{"formula": "(0001)-oriented AuScHf2N2 surface", "sg": "P63/mmc", "xc": "DFT-LDA", "specific surface energy [J/m²]": 2.22}